Relaxed structures from a DFT study of the etch step (*N)2SiF2 + HCl(g) → (*N)SiClF2 + *NH (HCl breaking the Si-N back bond; once the site has reacted with 1 HF; the site also has a dative bond to *NH2) on β-Si3N4(0001) with 6.0 NH2 and 6.0 NH per nm²

They can include metastable forms and reference structures, such as a clean host or a free molecule. Learned potentials proposed many of the starting structures, and made any amorphous part.

A slab (F2H44N68Si45), relaxed in r2SCAN+rVV10 with the first 60 atoms held:
159
Lattice="13.1581 0 0 -6.5791 11.3953 0 0 0 25" pbc="T T F"
H 10.907 0.976 6
H 6.859 1.361 6
H 1.971 1.461 6
H 4.328 4.775 6
H 0.28 5.159 6
H 8.55 5.26 6
H -2.251 8.573 6
H 6.859 8.958 6
H 1.971 9.058 6
H 4.546 1.866 6.36
H -0.657 2.727 6.36
H 9.269 3.005 6.359
H -2.033 5.664 6.36
H 5.922 6.525 6.36
H 2.689 6.803 6.359
H 4.546 9.463 6.36
H -0.657 10.323 6.36
H -3.89 10.602 6.359
N 8.772 0 7.197
Si 10.487 0.212 7.197
Si 7.731 1.379 7.197
Si 1.52 2.207 7.197
N -0.203 2.392 7.197
N 4.609 2.426 7.197
N 8.752 2.779 7.197
N 2.193 3.798 7.197
Si 3.908 4.011 7.197
Si 1.152 5.177 7.197
Si 8.099 6.006 7.197
N -1.97 6.225 7.197
N 6.376 6.191 7.197
N 2.173 6.577 7.197
N -4.386 7.597 7.197
Si -2.672 7.809 7.197
Si 7.731 8.975 7.197
Si 1.52 9.804 7.197
N -0.203 9.989 7.197
N 4.609 10.023 7.197
N -4.406 10.375 7.197
N 4.386 0 8.649
N 10.985 1.02 8.649
N 1.97 1.372 8.649
N 6.783 1.406 8.649
Si 5.059 1.591 8.649
Si -1.152 2.42 8.649
Si 9.251 3.586 8.649
N -2.193 3.799 8.649
N 4.406 4.818 8.649
N 0.203 5.205 8.649
N 8.549 5.171 8.649
Si -1.52 5.389 8.649
Si 5.427 6.218 8.649
Si 2.672 7.384 8.649
N 4.386 7.597 8.649
N -2.173 8.617 8.649
N 1.97 8.969 8.649
N 6.782 9.003 8.649
Si 5.059 9.188 8.649
Si -1.152 10.017 8.649
Si -3.908 11.183 8.649
Si 10.493 0.19 10.094
Si 7.745 1.373 10.093
Si 1.516 2.192 10.145
N -0.216 2.399 10.084
N 4.628 2.422 10.093
N 8.766 2.781 10.095
N 2.196 3.787 10.121
Si 3.91 4.002 10.097
Si 1.166 5.172 10.096
Si 8.085 6.015 10.097
N -1.949 6.222 10.094
N 6.361 6.192 10.093
N 2.173 6.587 10.094
N -4.384 7.6 10.118
Si -2.666 7.806 10.105
Si 7.741 8.992 10.101
Si 1.498 9.797 10.102
N -0.225 9.989 10.099
N 4.623 10.008 10.098
N -4.4 10.399 10.111
N 2.201 11.383 10.117
N 6.815 1.374 11.54
Si 5.102 1.604 11.549
Si -1.203 2.424 11.481
Si 9.238 3.611 11.543
N 4.38 4.834 11.536
N 8.534 5.181 11.549
Si -1.489 5.398 11.548
Si 5.411 6.21 11.549
N 6.787 8.979 11.547
N 10.989 1.001 11.555
N 1.908 1.387 11.628
N -2.2 3.815 11.624
N 0.227 5.163 11.556
Si 2.659 7.39 11.558
N -2.183 8.611 11.559
N 1.943 8.964 11.556
Si 5.077 9.176 11.556
Si -1.182 10.019 11.561
Si -3.928 11.226 11.586
N 4.382 0.027 11.657
N 4.377 7.598 11.656
N -0.208 2.429 12.932
N 4.755 2.56 12.92
N 8.75 2.724 12.92
N 6.413 6.185 12.937
N -1.989 6.268 12.924
N 2.158 6.515 12.944
N -0.171 10.012 12.945
N 4.573 10.044 12.947
N -4.462 10.313 12.934
Si 10.456 0.202 13.009
Si 7.725 1.363 13.012
Si 3.925 4.043 13.008
Si 1.177 5.122 13.015
Si 8.109 6.006 13.012
Si -2.686 7.827 13.035
Si 7.71 8.936 13.015
Si 1.522 9.797 13.014
N 2.182 11.388 13.147
N 2.225 3.758 13.176
N 8.769 7.585 13.151
Si 1.63 2.136 13.271
H -0.397 3.302 13.455
H -0.705 1.763 13.571
H 2.912 6.481 13.629
H 6.071 6.852 13.629
H 4.133 9.405 13.61
H -0.514 10.674 13.637
H 4.477 1.935 13.667
H -2.278 5.64 13.666
H 9.104 3.145 13.769
H -4.092 10.682 13.798
F 2.839 1.201 13.944
N 11.105 0.977 14.418
N 0.144 4.985 14.391
N 4.297 4.955 14.431
N 6.728 8.831 14.432
N 2.105 8.985 14.422
N 6.793 1.313 14.464
N 8.625 5.17 14.453
N -2.185 8.493 14.538
H 5.262 5.162 14.636
H 1.789 8.04 14.589
H -1.229 8.82 14.567
H 6.058 9.563 14.608
H 6.2 2.093 14.702
H -0.453 5.754 14.653
F 1.002 2.05 14.848
H 7.984 4.481 14.822
H 10.601 1.705 14.901
H -2.786 9.177 14.975
H 11.635 0.421 15.071
H 0.542 4.51 15.189
H 8.889 5.81 15.192
H 7.282 0.953 15.271
H 3.792 4.657 15.255
H 7.223 8.567 15.273
H 2.089 9.536 15.268

A slab (ClF2H45N68Si45), relaxed in r2SCAN+rVV10 with the first 60 atoms held:
161
Lattice="13.1581 0 0 -6.5791 11.3953 0 0 0 25" pbc="T T F"
H 10.907 0.976 6
H 6.859 1.361 6
H 1.971 1.461 6
H 4.328 4.775 6
H 0.28 5.159 6
H 8.55 5.26 6
H -2.251 8.573 6
H 6.859 8.958 6
H 1.971 9.058 6
H 4.546 1.866 6.36
H -0.657 2.727 6.36
H 9.269 3.005 6.359
H -2.033 5.664 6.36
H 5.922 6.525 6.36
H 2.689 6.803 6.359
H 4.546 9.463 6.36
H -0.657 10.323 6.36
H -3.89 10.602 6.359
N 8.772 0 7.197
Si 10.487 0.212 7.197
Si 7.731 1.379 7.197
Si 1.52 2.207 7.197
N -0.203 2.392 7.197
N 4.609 2.426 7.197
N 8.752 2.779 7.197
N 2.193 3.798 7.197
Si 3.908 4.011 7.197
Si 1.152 5.177 7.197
Si 8.099 6.006 7.197
N -1.97 6.225 7.197
N 6.376 6.191 7.197
N 2.173 6.577 7.197
N -4.386 7.597 7.197
Si -2.672 7.809 7.197
Si 7.731 8.975 7.197
Si 1.52 9.804 7.197
N -0.203 9.989 7.197
N 4.609 10.023 7.197
N -4.406 10.375 7.197
N 4.386 0 8.649
N 10.985 1.02 8.649
N 1.97 1.372 8.649
N 6.783 1.406 8.649
Si 5.059 1.591 8.649
Si -1.152 2.42 8.649
Si 9.251 3.586 8.649
N -2.193 3.799 8.649
N 4.406 4.818 8.649
N 0.203 5.205 8.649
N 8.549 5.171 8.649
Si -1.52 5.389 8.649
Si 5.427 6.218 8.649
Si 2.672 7.384 8.649
N 4.386 7.597 8.649
N -2.173 8.617 8.649
N 1.97 8.969 8.649
N 6.782 9.003 8.649
Si 5.059 9.188 8.649
Si -1.152 10.017 8.649
Si -3.908 11.183 8.649
Si 10.491 0.194 10.092
Si 7.744 1.373 10.095
Si 1.511 2.19 10.143
N -0.217 2.403 10.083
N 4.631 2.424 10.099
N 8.764 2.782 10.099
N 2.198 3.785 10.123
Si 3.91 4 10.088
Si 1.162 5.167 10.097
Si 8.089 6.009 10.105
N -1.948 6.221 10.094
N 6.361 6.193 10.091
N 2.175 6.58 10.096
N -4.383 7.597 10.118
Si -2.664 7.805 10.106
Si 7.745 8.991 10.1
Si 1.498 9.801 10.1
N -0.225 9.986 10.099
N 4.624 10.013 10.096
N -4.399 10.399 10.11
N 2.201 11.383 10.106
N 6.817 1.352 11.538
Si -1.208 2.43 11.481
N 4.371 4.849 11.531
Si -1.495 5.392 11.547
Si 5.41 6.231 11.538
Si 2.661 7.397 11.548
N 6.793 8.983 11.545
N 10.991 1.003 11.55
N 1.904 1.389 11.622
Si 5.114 1.598 11.554
Si 9.224 3.603 11.563
N 10.949 3.815 11.62
N 0.225 5.145 11.558
N 8.513 5.176 11.566
N 4.378 7.613 11.647
N -2.183 8.609 11.56
N 1.946 8.966 11.553
Si 5.085 9.191 11.552
Si -1.184 10.018 11.561
Si -3.927 11.23 11.586
N 4.381 0.027 11.655
N -0.212 2.435 12.93
N 4.788 2.583 12.917
N 8.739 2.717 12.94
Si 3.888 4.003 12.95
N -1.993 6.264 12.922
N 2.153 6.513 12.927
N -0.179 9.999 12.949
N 4.591 10.058 12.948
N -4.472 10.333 12.94
Si 10.457 0.213 13.008
Si 7.719 1.351 13.027
Si 1.166 5.128 13.024
Si 8.102 6.001 13.04
N 6.391 6.239 12.953
Si -2.689 7.827 13.036
Si 7.721 8.948 13.014
Si 1.513 9.802 13.004
N 8.766 7.587 13.14
N 2.191 11.375 13.108
N 2.213 3.756 13.186
Si 1.63 2.112 13.275
H -0.397 3.309 13.449
H 6.151 7.047 13.539
H -0.719 1.779 13.573
H 4.217 9.408 13.635
H -0.506 10.694 13.622
H 4.679 1.994 13.735
H -2.285 5.634 13.663
H 8.915 3.248 13.79
H 2.485 6.952 13.776
H -4.026 10.647 13.791
F 2.878 1.227 13.911
H 5.229 5.506 14.121
N 11.08 1.002 14.415
N 4.459 4.88 14.431
N 0.178 5.03 14.422
N 6.725 8.818 14.422
N 6.776 1.221 14.454
N 8.585 5.164 14.469
N -2.209 8.519 14.526
N 2.032 8.973 14.45
H -1.308 8.968 14.578
H 6.112 9.586 14.645
H -0.47 5.761 14.669
F 0.998 1.982 14.828
H 1.382 8.287 14.813
H 10.54 1.719 14.877
H 6.425 2.067 14.909
H 3.744 5.415 14.91
H 7.872 4.617 14.965
H 11.606 0.465 15.088
H -2.888 9.003 15.092
H 7.267 0.703 15.173
H 4.975 4.278 15.172
H 0.533 4.518 15.216
H 9.007 5.778 15.155
H 7.195 8.472 15.247
H 2.263 9.614 15.199
Cl 6.283 3.713 16.411
